DFT results

| Formula | System | Theory | Remark | Result |
|---|---|---|---|---|
| anatase TiO2 with 1 Be for Ti and 1 W for Ti in 8 formula units | lowest arrangement found, stress-free, space group P1 | GGA-PBEsol | not checked against measurements | calculated bandgap energy 2.2 eV |
| gaseous SiHF2⁻ | singlet, anion of: difluorosilyl radical | ωB97X-D3(BJ) | - | net atomic charge of silicon in the Hirshfeld scheme -0.18 e; net atomic charge of hydrogen in the Hirshfeld scheme -0.19 e; Hirshfeld charge per F atom -0.32 e |
| the gas-phase dissociation Cu(nacnac)(NH3) → Cu(nacnac) + NH3 | nacnac: N,N'-dimethyl-2,4-pentanediiminato | B2GP-PLYP-D3(BJ)//ωB97X-D3(BJ) | not checked against measurements | bond dissociation energy (BDE) at 0 K 0.72 eV |
| dissociation of adsorbed Al(C2H5)Cl2 into adsorbed Al(C2H5)Cl and Cl on the Al/Ir-terminated IrAl(110) surface | - | harmonic transition-state theory on RPBE//rev-vdW-DF2 | - | log₁₀ of the forward rate constant k_f (s⁻¹) at 200 °C 9.2; log₁₀ of the forward rate constant k_f (s⁻¹) at 300 °C 9.9; log₁₀ of the forward rate constant k_f (s⁻¹) at 400 °C 10.3; log10 of the reverse rate coefficient in s⁻¹ per surface site at 300 °C, for unit coverages of the reacting species 9.9; log10 of the reactive uptake coefficient per gas-surface collision at T = 300 °C -0.7 |